formula  space group  method  volume [Å³/atom]
Fe5Ni7  No. 12  GGA-PBEsol  11
ordered AlP0.625As0.375  No. 6  r²SCAN  21
CoO2S2Sr2Zn  No. 156  CHGNet 0.3.0 (machine-learned potential)  19
HfInRuSc  No. 99  BEEF-vdW  20